{"compound": "Ga4SnSb2Te", "space_group": "Fmm2", "system": "+1.6% biaxial strain in the (001) plane", "method": "Hartree-Fock", "strain-induced change in total energy [meV per atom]": 4.727, "average in-plane normal stress (+ tensile, − compressive) [GPa]": 1.505}
{"compound": "tetragonal gadolinium fluorosulfide", "space_group": "P4/nmm, no. 129", "method": "PBEsol", "magnetic moment per atom [Bohr magnetons per atom]": 2.33}
{"compound": "orthorhombic LaBiIn2O6", "space_group": "Pmn21, no. 31", "system": "(010) plane strained biaxially by -0.5%", "method": "r²SCAN", "threshold energy for strong absorption (10 per micrometer) [eV]": 3.862, "optical reflectance for 589 nm light [%]": 16.23, "real refractive index (589 nm)": 2.349, "extinction coefficient k at 589 nm": 0.000, "real refractive index (193 nm)": 2.286, "extinction coefficient k at 193 nm": 1.399}
{"compound": "monoclinic C18H8N4Te2", "space_group": "C2/m, no. 12", "system": "(001) plane strained biaxially by +2%", "method": "HSE06+D3(BJ)", "density of states within about 0.4 eV of the Fermi energy [states/eV per atom]": 0.068}
{"compound": "tetragonal CdZnTiSe4", "space_group": "I-4, no. 82", "method": "PET-OMat-S (machine-learned potential)", "atomic volume [Å³/atom]": 27.6}
{"compound": "orthorhombic ordered Hg0.75Zn0.25S0.5Se0.5", "space_group": "Cmm2, no. 35", "method": "PET-OMat-S+D3(BJ) (machine-learned potential)", "G_H [GPa]": 16.43, "modulus of elasticity (Hill average) [GPa]": 44.75, "isotropic Poisson ratio (VRH)": 0.362, "longitudinal wave speed c_L in a polycrystal [km/s]": 3.263, "isotropic aggregate V_S [km/s]": 1.517, "Θ_D (elastic) [K]": 172.0}
{"compound": "tetragonal La5InSe4", "space_group": "I4/m, no. 87", "method": "vdW-DF-C09", "density of states within about 0.2 eV of the Fermi energy [states/eV per atom]": 0.490}
{"compound": "rhombohedral SrBiFeSnO6", "space_group": "R3, no. 146", "system": "with the lattice vectors of SrBiFeTiO6", "method": "HSE06", "magnetic moment per atom [Bohr magnetons per atom]": 0.50}
{"compound": "orthorhombic C6H11AuCl2S3", "space_group": "P212121, no. 19", "system": "uniaxial strain ε = -1% along [001]", "method": "r2SCAN+D3(BJ)", "m_h* (harmonic average over directions) [m_0]": 4.780, "strain-induced change in total energy [meV per atom]": 0.027, "uniaxial stress (tension positive) [GPa]": -0.159}
{"compound": "tetragonal NbMo7", "space_group": "P4/mmm, no. 123", "system": "applied [100]–[001] shear of +1.2%", "method": "r²SCAN", "nearest-neighbor distance averaged over all atoms [Å]": 2.726, "minimum first-shell coordination distance d_min of Nb [Å]": 2.739, "maximum distance from Nb to its first-shell neighbors [Å]": 2.771}
{"compound": "trigonal Ca3Cu2Zn2P4", "space_group": "P-3m1, no. 164", "method": "vdW-DF2", "heat of formation [eV atom⁻¹]": -0.86}
{"compound": "NbZnNO", "space_group": "P4/nmm", "method": "HSE06", "calculated band-gap energy [eV]": 0.00}
{"compound": "TaW2Mo5", "space_group": "P42/mmc", "method": "EAM (force field)", "G_H [GPa]": 121.9, "modulus of elasticity (Hill average) [GPa]": 319.2, "maximum zone-centre vibrational frequency of the computational cell [1/cm]": 272.4, "ΔE relative to the I4/mmm configuration [meV per atom]": 4.423, "isotropic Poisson ratio (VRH)": 0.309, "longitudinal wave speed c_L in a polycrystal [km/s]": 5.752}
{"compound": "trigonal ordered BaIn1.5Ga0.5O4", "space_group": "P3, no. 143", "method": "HSE06+BSE", "refractive index at λ = 589 nm from the Bethe–Salpeter equation": 2.133}
{"compound": "monoclinic ReMo3SSe7", "space_group": "Pm, no. 6", "method": "vdW-DF2", "density of states within about 0.4 eV of the Fermi energy [states/eV per atom]": 0.346}
{"compound": "SrMgPF", "space_group": "P4/nmm", "method": "GLLB-SC", "remark": "doubtful", "m_h* (harmonic average over directions) [m_0]": 0.742}